{"formula": "amorphous In-Ga oxide (In:Ga = 1:2)", "case": "Ga atom (bonded to 5 O; to 4 O without the defect; 3.84 Å from the defect) at interstitial H (charge -1; as a hydroxyl; nearest metals Ga at 2.4 Å, In at 2.8 Å, Ga at 2.9 Å, Ga at 3.1 Å and Ga at 3.4 Å)", "xc": "DFT-r2SCAN", "remark": "such values missed their lab check; a learned potential made the glass; metals trap two of the electrons, and in HSE06 such forms are almost never as stable as charge +1", "quadrupole interaction constant C_Q of the ⁷¹Ga nucleus [MHz]": -27.2, "electric field gradient asymmetry parameter": 0.74}
{"formula": "amorphous gallium zinc oxide with an atomic Ga:Zn ratio of 2:1", "case": "Ga atom (bonded to 4 O; 3.97 Å from the defect) at interstitial H (charge +1; as a hydroxyl; nearest metals Ga at 2.4 Å, Ga at 2.4 Å, Ga at 2.6 Å, Ga at 2.9 Å and Ga at 2.9 Å)", "xc": "HSE06 on r2SCAN geometries", "remark": "such values missed their lab check; a learned potential made the glass; includes a lasting rearrangement of the glass", "quadrupole interaction constant C_Q of the ⁷¹Ga nucleus [MHz]": -11.3}
{"formula": "amorphous mixed oxide of indium, gallium and zinc in the atomic proportions 10:1:1", "case": "Ga atom (neighbours O at 1.87, 1.88, 1.96 and 1.98 Å; H at 1.79 Å; nearest metal Zn at 3.01 Å; 1.79 Å from the defect) at an O vacancy holding one H (charge +1; as H on metal; the missing O was bonded to 1 In, 1 Ga and 1 Zn; nearest metals Ga at 1.8 Å, Zn at 2.0 Å, In at 2.2 Å, In at 3.3 Å and In at 3.7 Å)", "xc": "DFT-r2SCAN", "remark": "such values missed their lab check; a learned potential made the glass; the structure isn't a minimum in HSE06", "quadrupole interaction constant C_Q of the ⁷¹Ga nucleus [MHz]": -14.3, "electric field gradient asymmetry parameter": 0.73}
{"formula": "amorphous gallium zinc oxide with an atomic Ga:Zn ratio of 5:1", "case": "Ga atom (bonded to 5 O; to 4 O without the defect; 2.49 Å from the defect) at interstitial H (charge -1; as a hydroxyl; nearest metals Ga at 2.4 Å, Ga at 2.5 Å, Zn at 2.8 Å, Ga at 2.9 Å and Ga at 3.0 Å)", "xc": "HSE06 on r2SCAN geometries", "remark": "such values missed their lab check; a learned potential made the glass; metals trap two of the electrons; includes a lasting rearrangement of the glass", "quadrupole interaction constant C_Q of the ⁷¹Ga nucleus [MHz]": 11.0}
{"formula": "amorphous In-Ga-Zn oxide (In:Ga:Zn = 1:4:1)", "case": "Ga atom (bonded to 5 O; 2.72 Å from the defect) at interstitial H (charge -1; as H on metal; nearest metals In at 1.8 Å, Ga at 2.2 Å, Ga at 2.5 Å, Ga at 2.7 Å and In at 2.8 Å)", "xc": "HSE06 on r2SCAN geometries", "remark": "such values missed their lab check; a learned potential made the glass; usually not the lowest form at this charge; includes a lasting rearrangement of the glass", "quadrupole interaction constant C_Q of the ⁷¹Ga nucleus [MHz]": -9.0}
{"formula": "amorphous In-Ga-Zn oxide (In:Ga:Zn = 5:1:6)", "case": "Ga atom (bonded to 5 O; 3.58 Å from the defect) at an O vacancy with one H 2.5 Å away (charge -1; as H on metal; the missing O was bonded to 3 In; the metals nearest to the vacant site are In at 1.9 Å, In at 2.2 Å, In at 2.4 Å, In at 2.5 Å and Ga at 3.6 Å)", "xc": "LAK on r2SCAN geometries", "remark": "such values missed their lab check; a learned potential made the glass; it may ionize in a larger cell; metals trap two of the electrons, and in HSE06 such forms are almost never as stable as charge +1; includes a lasting rearrangement of the glass", "quadrupole interaction constant C_Q of the ⁷¹Ga nucleus [MHz]": -25.5}
{"formula": "amorphous mixed oxide of indium, gallium and zinc in the atomic proportions 2:1:3", "case": "Ga atom (bonded to 5 O; 3.99 Å from the defect) at an O vacancy holding one H (charge +1; as H on metal; the missing O was bonded to 1 Ga and 2 Zn; nearest metals Ga at 1.8 Å, Zn at 1.9 Å, Zn at 2.1 Å, Zn at 2.9 Å and Ga at 3.3 Å)", "xc": "DFT-r2SCAN", "remark": "such values missed their lab check; a learned potential made the glass", "quadrupole interaction constant C_Q of the ⁷¹Ga nucleus [MHz]": 17.7, "electric field gradient asymmetry parameter": 0.62}
{"formula": "amorphous In-Ga-Zn oxide (In:Ga:Zn = 1:3:6)", "case": "Ga atom (neighbours O at 1.86, 1.86, 1.87 and 1.90 Å; nearest metal Zn at 2.76 Å; 1.98 Å from the defect) at an O vacancy (charge +2; the missing O was bonded to 2 Ga and 1 Zn; nearest metals Ga at 2.0 Å, Zn at 2.5 Å, Zn at 3.1 Å, Ga at 3.2 Å and Zn at 3.4 Å)", "xc": "LAK on r2SCAN geometries", "remark": "such values missed their lab check; a learned potential made the glass; includes a lasting rearrangement of the glass", "quadrupole interaction constant C_Q of the ⁷¹Ga nucleus [MHz]": 28.8, "electric field gradient asymmetry parameter": 0.34}